First-principles data

Crystal, Space group, Case, Functional, Remark, Result
orthorhombic aluminum tin oxide Al2SnO4, Ama2, Zn_i, the study of a defect in DD-RSH-CAM (with r2SCAN's lattice and size correction), -, "defect's donor level by DD-RSH-CAM, below the conduction-band bottom 1.87 eV; defect's acceptor level by DD-RSH-CAM, above the valence-band top 4.27 eV; defect's deepest level by DD-RSH-CAM, from the nearer band edge 1.87 eV"
MgIn2Se2S2, R-3m, -, HSE06+D3, -, calculated band gap 2.2 eV
monoclinic samarium mercury oxide Sm2HgO4, C2/m, -, DFT-HSE06, 4f levels left out, calculated least direct gap 3.95 eV
orthorhombic niobium beryllium silicide Nb2Be3Si, Fmmm, -, DFT-r2SCAN, -, volume 12 Å³ per atom